DFT results

compound	space group	system	theory	result	measured
CN3Zr4	No. 166	(01-15) slab	DFT (PBEsol)	electron work function 3.12 eV	-
layered perovskite Nb2O7Sr2	No. 36	-	HSE06 hybrid DFT	calculated smallest valence-to-conduction band separation at the same k-point 4.41 eV; ρ 5.15 g/cc; E_hull (compound itself excluded from the hull) -18 meV per atom	band gap 3.9 eV (layered perovskite), density 5.1 g/cm³ (X-ray density)